First-principles data

## monoclinic Cd1 F6 K2 Sr1 [P21/c]
r2SCAN results
abs(CQ) for Sr: 12.1 MHz
highest NQR transition frequency for Sr: 1.99 MHz
main component Vzz of the EFG tensor at Cd: 1.28 ×10²¹ V/m²
ηQ(Cd): 0.60

## tetragonal Ge1 Ni4 P2 Sr1 [P4/mmm]
r2SCAN results
abs(CQ) for Ni: 3.45 MHz
highest NQR transition frequency for Ni: 1.83 MHz
main component Vzz of the EFG tensor at Ge: 0.28 ×10²¹ V/m²
ηQ(Ge): 0.00
abs(CQ) for Ge: 1.32 MHz
highest NQR transition frequency for Ge: 0.219 MHz

## orthorhombic In2 Ni1 Sc5 [Pbam]
r2SCAN results
abs(CQ) for In: 205 MHz
highest NQR transition frequency for In: 34.1 MHz

## monoclinic Br6 Cs2 K1 P1 [P21/c]
r2SCAN+rVV10 results
abs(CQ) for K: 0.320 MHz
highest NQR transition frequency for K: 0.164 MHz
main component Vzz of the EFG tensor at P: -0.037 ×10²¹ V/m²
ηQ(P): 0.33

## KCo(HCO2)3 [C2/c]
r2SCAN+U results
abs(CQ) for Co: 103 MHz
highest NQR transition frequency for Co: 22.0 MHz

## NiZnSb2 [P-3m1]
r2SCAN results
abs(CQ) for Zn: 15.1 MHz
highest NQR transition frequency for Zn: 4.54 MHz
main component Vzz of the EFG tensor at Sb: 2.63 ×10²¹ V/m²
ηQ(Sb): 0.00
abs(CQ) for Sb: 34.5 MHz
highest NQR transition frequency for Sb: 10.4 MHz

## trigonal Fe1 O6 Ru1 Ti1 [P-31c]
r2SCAN+U results
abs(CQ) for O: 3.99 MHz
highest NQR transition frequency for O: 1.10 MHz

## orthorhombic Hf1 Nb1 V1 [Imma]
r2SCAN results
abs(CQ) for Nb: 72.6 MHz
highest NQR transition frequency for Nb: 11.2 MHz
main component Vzz of the EFG tensor at V: -2.88 ×10²¹ V/m²
ηQ(V): 0.17
abs(CQ) for V: 3.62 MHz
highest NQR transition frequency for V: 0.774 MHz

## monoclinic Li6 Na1 O8 Rb1 Si2 [C2/m]
r2SCAN results
abs(CQ) for Na: 0.589 MHz
highest NQR transition frequency for Na: 0.295 MHz

## orthorhombic Ca1 La1 Pd1 Rh1 [Amm2]
r2SCAN results
abs(CQ) for Pd: 103 MHz
highest NQR transition frequency for Pd: 27.5 MHz

## tetragonal Ca2 Ni3 Pd1 Sb4 [P-4m2]
r2SCAN results
abs(CQ) for Pd: 9.15 MHz
highest NQR transition frequency for Pd: 2.75 MHz

## trigonal Co1 H6 K2 Li1 [P-3m1]
r2SCAN results
abs(CQ) for Li: 0.327 MHz
highest NQR transition frequency for Li: 0.163 MHz
main component Vzz of the EFG tensor at Co: 0.84 ×10²¹ V/m²
ηQ(Co): 0.00
abs(CQ) for Co: 8.49 MHz
highest NQR transition frequency for Co: 1.82 MHz

## monoclinic Ca1 Rb2 S4 Th1 [P2/m]
r2SCAN+rVV10 results
abs(CQ) for Th: 1531 MHz
highest NQR transition frequency for Th: 423 MHz

## CaAsF5 [P21/c]
r2SCAN results
abs(CQ) for As: 182 MHz
highest NQR transition frequency for As: 91.0 MHz

## orthorhombic Cu1 In1 Se5 Sn2 [Cmc21]
r2SCAN+rVV10 results
abs(CQ) for In: 132 MHz
highest NQR transition frequency for In: 21.9 MHz

## monoclinic Ba2 Bi1 Ga1 O1 [P21/m]
r2SCAN+rVV10 results
abs(CQ) for Bi: 409 MHz
highest NQR transition frequency for Bi: 67.9 MHz
main component Vzz of the EFG tensor at O: 5.14 ×10²¹ V/m²
ηQ(O): 0.31
abs(CQ) for O: 3.18 MHz
highest NQR transition frequency for O: 0.937 MHz

## orthorhombic Au1 Sn1 Zn1 Zr1 [Pmmm]
r2SCAN results
abs(CQ) for Zn: 11.5 MHz
highest NQR transition frequency for Zn: 3.29 MHz
main component Vzz of the EFG tensor at Sn: 25.9 ×10²¹ V/m²
ηQ(Sn): 0.10

## trigonal Cl2 H1 N3 Sr6 [P-3m1]
r2SCAN results
abs(CQ) for Cl: 3.73 MHz
highest NQR transition frequency for Cl: 1.87 MHz

## LiBi3O4At2 [Amm2]
r2SCAN results
abs(CQ) for O: 3.48 MHz
highest NQR transition frequency for O: 1.03 MHz

## trigonal At3 Cs1 K2 [P-3m1]
r2SCAN+rVV10 results
abs(CQ) for K: 0.317 MHz
highest NQR transition frequency for K: 0.159 MHz

## tetragonal Ga1 In1 Sc2 [P4/mmm]
r2SCAN results
abs(CQ) for In: 217 MHz
highest NQR transition frequency for In: 36.2 MHz
main component Vzz of the EFG tensor at Ga: -9.30 ×10²¹ V/m²
ηQ(Ga): 0.00
abs(CQ) for Ga: 38.4 MHz
highest NQR transition frequency for Ga: 19.2 MHz

## monoclinic Ca2 Co1 F6 [P21/c]
r2SCAN+U results
abs(CQ) for Co: 105 MHz
highest NQR transition frequency for Co: 21.4 MHz

## SrIr2Ga2B [P4/mmm]
r2SCAN results
abs(CQ) for Ga: 9.62 MHz
highest NQR transition frequency for Ga: 4.81 MHz
main component Vzz of the EFG tensor at B: 2.25 ×10²¹ V/m²
ηQ(B): 0.00
abs(CQ) for B: 2.21 MHz
highest NQR transition frequency for B: 1.11 MHz

## Mg14NiVO16 [Pmmm]
r2SCAN+U results
abs(CQ) for V: 1.44 MHz
highest NQR transition frequency for V: 0.300 MHz

## tetragonal Ga1 Hf1 Ru2 [P4/mmm]
r2SCAN results
abs(CQ) for Hf: 344 MHz
highest NQR transition frequency for Hf: 73.7 MHz
main component Vzz of the EFG tensor at Ga: -3.25 ×10²¹ V/m²
ηQ(Ga): 0.00
abs(CQ) for Ga: 13.4 MHz
highest NQR transition frequency for Ga: 6.71 MHz

## tetragonal As1 Ni2 Sc5 [I4/mcm]
r2SCAN results
abs(CQ) for As: 34.4 MHz
highest NQR transition frequency for As: 17.2 MHz

## hexagonal In1 K1 S4 Sc2 [P-6m2]
r2SCAN results
abs(CQ) for Sc: 1.97 MHz
highest NQR transition frequency for Sc: 0.423 MHz
main component Vzz of the EFG tensor at In: -2.89 ×10²¹ V/m²
ηQ(In): 0.00
abs(CQ) for In: 53.9 MHz
highest NQR transition frequency for In: 8.98 MHz

## tetragonal K4 Ni1 O4 [P42/nmc]
r2SCAN+U results
abs(CQ) for Ni: 50.9 MHz
highest NQR transition frequency for Ni: 25.4 MHz
main component Vzz of the EFG tensor at O: 5.61 ×10²¹ V/m²
ηQ(O): 0.90
abs(CQ) for O: 3.48 MHz
highest NQR transition frequency for O: 0.935 MHz

## triclinic Cu6 F11 Mg1 O1 [P1]
r2SCAN+U results
abs(CQ) for O: 4.47 MHz
highest NQR transition frequency for O: 1.33 MHz

## Sr3LaAl3TaO12 [Cmmm]
r2SCAN results
abs(CQ) for Ta: 440 MHz
highest NQR transition frequency for Ta: 90.6 MHz

## trigonal As1 Cu1 O6 Pd1 [P-31c]
r2SCAN results
abs(CQ) for As: 16.6 MHz
highest NQR transition frequency for As: 8.30 MHz
main component Vzz of the EFG tensor at O: -14.2 ×10²¹ V/m²
ηQ(O): 0.05
abs(CQ) for O: 8.79 MHz
highest NQR transition frequency for O: 2.64 MHz

## LaNiPdSnAs [P4/nmm]
r2SCAN results
abs(CQ) for Ni: 4.85 MHz
highest NQR transition frequency for Ni: 2.42 MHz
main component Vzz of the EFG tensor at Sn: 0.64 ×10²¹ V/m²
ηQ(Sn): 0.00
main component Vzz of the EFG tensor at As: -8.55 ×10²¹ V/m²
ηQ(As): 0.00